- amorphous In-Ga oxide (In:Ga = 1:2), O atom (bonded to 1 In and 2 Ga; 3.26 Å from the defect) at interstitial H (charge -1; as a hydroxyl; nearest metals Ga at 2.5 Å, Ga at 2.6 Å, In at 2.9 Å, In at 3.1 Å and Ga at 3.3 Å): DFT (r2SCAN) (remark: such values missed their lab check; a learned potential made the glass; it may ionize in a larger cell; metals trap two of the electrons, and in HSE06 such forms are almost never as stable as charge +1) ¹⁷O quadrupole coupling C_Q (eQV_zz/h) 4.23 MHz, asymmetry parameter η of the electric field gradient tensor 0.55